Simulation summary

Compound & Symmetry & Case & Theory & Remark & Result \\
\hline
MoVTe4 & P-3m1 & +2% (0001) biaxial strain, out-of-plane dimension fixed & PBEsol+DMFT & - & long-time d-shell moment in the paramagnet (maximum over sites) 0.849 Bohr magnetons; max. d-shell μ_inst 2.034 Bohr magnetons; quasi-particle mass in units of the bare band mass 1.819 \\
TiSb3P & Pm & - & PBEsol+DMFT & - & long-time d-shell moment in the paramagnet (maximum over sites) 0.282 Bohr magnetons; max. d-shell μ_inst 1.654 Bohr magnetons; quasi-particle mass in units of the bare band mass 1.185 \\
Ni2SSe & P-4m2 & with the lattice vectors of Pt2SSe & PBEsol+DMFT & - & long-time d-shell moment in the paramagnet (maximum over sites) 0.668 Bohr magnetons; max. d-shell μ_inst 1.111 Bohr magnetons; quasi-particle mass in units of the bare band mass 3.312 \\
Fe5Ir4 & I4/mmm & +3.6% shear strain between [110] and [001] & PBEsol+DMFT & not the ground state & long-time d-shell moment in the paramagnet (maximum over sites) 1.116 Bohr magnetons; max. d-shell μ_inst 2.106 Bohr magnetons; quasi-particle mass in units of the bare band mass 2.105 \\
Mn2CoAl3 & P4/mmm & -3% (001) biaxial strain & PBEsol+DMFT & - & long-time d-shell moment in the paramagnet (maximum over sites) 2.246 Bohr magnetons; max. d-shell μ_inst 2.752 Bohr magnetons \\
Fe2Pd4SeS3 & Cm & - & PBEsol+DMFT & - & long-time d-shell moment in the paramagnet (maximum over sites) 0.484 Bohr magnetons; max. d-shell μ_inst 1.854 Bohr magnetons; quasi-particle mass in units of the bare band mass 1.450 \\
Fe3In4 & C2/m & - & PBEsol+DMFT & - & long-time d-shell moment in the paramagnet (maximum over sites) 2.130 Bohr magnetons; max. d-shell μ_inst 2.453 Bohr magnetons \\
Hf2Ir2Co2InSi & P-4m2 & - & PBEsol+DMFT & - & long-time d-shell moment in the paramagnet (maximum over sites) 0.522 Bohr magnetons; max. d-shell μ_inst 1.464 Bohr magnetons; quasi-particle mass in units of the bare band mass 1.584 \\
TiMnCo4Pb2 & P4/nmm & with the lattice vectors of TiMnCo4Sn2 & PBEsol+DMFT & - & long-time d-shell moment in the paramagnet (maximum over sites) 3.537 Bohr magnetons; max. d-shell μ_inst 3.687 Bohr magnetons \\
Co3Cu2In & C2/m & - & PBEsol+DMFT & - & long-time d-shell moment in the paramagnet (maximum over sites) 1.080 Bohr magnetons; max. d-shell μ_inst 1.650 Bohr magnetons; quasi-particle mass in units of the bare band mass 3.276 \\
Co4Cu5 & I4/mmm & - & PBEsol+DMFT & - & long-time d-shell moment in the paramagnet (maximum over sites) 0.914 Bohr magnetons; max. d-shell μ_inst 1.612 Bohr magnetons; quasi-particle mass in units of the bare band mass 2.500 \\
FeGeO3 & Cmcm & - & PBEsol+DMFT & - & long-time d-shell moment in the paramagnet (maximum over sites) 3.874 Bohr magnetons; max. d-shell μ_inst 3.891 Bohr magnetons \\
Mg3V2S8 & R-3m & - & PBEsol+DMFT & - & long-time d-shell moment in the paramagnet (maximum over sites) 0.065 Bohr magnetons; max. d-shell μ_inst 1.725 Bohr magnetons \\
Hf2VGe2 & P4/mbm & - & PBEsol+DMFT & - & long-time d-shell moment in the paramagnet (maximum over sites) 0.550 Bohr magnetons; max. d-shell μ_inst 1.973 Bohr magnetons; quasi-particle mass in units of the bare band mass 1.375 \\
FeRh4In5 & P4/mmm & on the lattice of FeCo4In5 & PBEsol+DMFT & - & long-time d-shell moment in the paramagnet (maximum over sites) 0.987 Bohr magnetons; max. d-shell μ_inst 1.911 Bohr magnetons; quasi-particle mass in units of the bare band mass 1.741 \\
Co2AuSn4 & R-3m & 5 GPa & PBEsol+DMFT & - & long-time d-shell moment in the paramagnet (maximum over sites) 0.127 Bohr magnetons; max. d-shell μ_inst 1.326 Bohr magnetons; quasi-particle mass in units of the bare band mass 1.246 \\